Sc2WC2N (space group P63/mmc), (10-10) surface by DFT-r2SCAN → E_surf 1.87 J/m^2
NaAl4W3Re4O27 (space group Pmc21), (210) surface plane by DFT-r2SCAN → E_surf 1.14 J/m^2
AlCr2Te4 (space group Fd-3m), (100) surface plane by DFT-r2SCAN → E_surf 0.45 J/m^2
Y3ScSi4O14 (space group P2), (110) surface by DFT-r2SCAN → E_surf 1.13 J/m^2